Calculated properties

| Compound | Space group | System | Method | Remark | Ionization energy [eV] |
|---|---|---|---|---|---|
| triclinic Ca2MoN3(100) slab | P-1, no. 2 | t_film = 9.8 Å | HSE06 | - | 3.00 |
| orthorhombic Cs2Te3(110) slab | Cmc21, no. 36 | t_film = 13.7 Å | HSE06@PBE | - | 4.43 |
| cubic MnTiF6(001) slab | Fm-3m, no. 225 | t_film = 11.9 Å | r²SCAN+rVV10 | - | 6.62 |
| SrCF | C2/m | (010) surface, 10.2 Å film | PBEsol+D3(BJ) | - | 4.52 |
| ordered GaSe0.5S0.5 | - | substitutional As on the S site in a sheet, site fraction 1/8 | r²SCAN | - | 5.88 |
| monoclinic InGaNAs(010) slab | Cm, no. 8 | t_film = 9.2 Å | HSE12s | doubtful: this k-mesh is coarse for a metal | 4.75 |
| monoclinic Sr2ZnPBi(010) slab | P21/m, no. 11 | t_film = 6.7 Å | r²SCAN | - | 3.87 |
| monoclinic ordered Cd0.6Zn0.4Te(010) slab | Cm, no. 8 | t_film = 6.7 Å | r²SCAN+rVV10 | - | 5.51 |
| orthorhombic GaSeF | Pnnm, no. 58 | 2D form, 1 layer thick | r²SCAN+D3(BJ) | - | 7.89 |
| InGaAs2 | Pmc21 | (010) surface, 7.2 Å film | LDA | - | 5.09 |
| Na3H2I | Immm | (010) surface, 9.4 Å film | HISS | - | 5.94 |
| chalcopyrite CuBSe2(110) slab | - | t_film = 9.3 Å | HISS | - | 6.18 |
| tetragonal AlB2N2P(100) slab | I-4m2, no. 119 | t_film = 8.9 Å | r²SCAN | - | 4.51 |
| monoclinic SnPtS3Se | Cm, no. 8 | 2D form, 1 layer thick | rVV10 | doubtful | 6.28 |
| trigonal Ag2HfCl6 | P-31m, no. 162 | 2D form, 3 ML | HSE06+D3 | doubtful: the cell may not be fully relaxed | 7.95 |
| monoclinic CsRb2LaF6(010) slab | C2/m, no. 12 | t_film = 14.0 Å | HSE06 | - | 8.24 |
| KAuBr3 | - | thin (100)-oriented layer, ≈11-Å-thick layer, indices in the ordered crystal's lattice basis | HISS | - | 6.15 |
| Hg4ZnS5 | I-4m2 | (100) surface, 4.1 Å film | SOGGA | - | 5.39 |
| tetragonal LaRhAsF(101) slab | P4/nmm, no. 129 | t_film = 7.3 Å | PBEsol | - | 2.71 |
| AlCl3 | R-3 | sheet, 3 layers | optB88-vdW | - | 8.20 |
| Bi2In2Sb2Te9 | Cm | sheet, 2 layers | PBEsol+D3 | - | 4.89 |
| delta-LiAlO2(110) slab | - | t_film = 6.9 Å | PBEsol | - | 5.53 |
| orthorhombic ordered AlAs0.2Sb0.8(100) slab | Imm2, no. 44 | t_film = 4.3 Å | MS-PBEl | - | 5.38 |
| WSe2 | - | 2D form | LDA | - | 5.37 |
| monoclinic PbGe2Br6 | C2/m, no. 12 | 2D form, 1 layer thick | mBEEF | - | 7.11 |
| hexagonal LiBa2CuP2(11-20) slab | P-6m2, no. 187 | t_film = 6.4 Å | PBEsol | - | 3.03 |
| LaCuS2 | Pnma | (100) surface, 14.3 Å film | r²SCAN | - | 5.06 |
| monoclinic Li3TaO4(010) slab | C2/m, no. 12 | t_film = 4.6 Å | HSE06 | - | 6.77 |
| monoclinic InSb3Se6(010) slab | P21/m, no. 11 | t_film = 4.1 Å | N12 | - | 4.81 |
| Na2Cu2ZrS4 | C2/m | (001) surface, 6.5 Å film | r²SCAN | - | 2.66 |
| monoclinic Ga5AlN3Sb3(010) slab | Cm, no. 8 | t_film = 5.6 Å | r²SCAN | - | 5.16 |
| orthorhombic WMoSSe3 | Pmc21, no. 26 | 2D form, 1 layer thick | HSE12+SOC | doubtful | 5.80 |